Simulation summary

1. CH3CH2I* → C2H5* + I* step on the (0001) facet of Ru precovered with 1.3 DMBD per nm², 1.59 nm² cell, dmbd: 2,3-dimethylbutadiene: rev-vdW-DF2 (remark: this method missed its lab check on clean surfaces' barriers; the clean surface's cell may differ in width; further bonds break past the saddle) energy of the transition state less that on the clean surface, both relative to the gas 0.21 eV